Crystal & Space group & Case & Theory & Total energy per atom referenced to zero strain [meV atom⁻¹] & Mean in-plane stress (negative in compression) [GPa] \\
\hline
Sn3SiGe4 & Cm & +1% biaxial strain in the (001) plane, other dimensions held & MACE-MPA-0 (machine-learned potential) & 1.962 & 1.114 \\
tetragonal NbAlPb$_2$O$_6$ & P4/mmm & under biaxial strain of +3.6% in the (110) plane, other dimensions fixed & MACE-MPA-0 (machine-learned potential) & 36.50 & 11.74 \\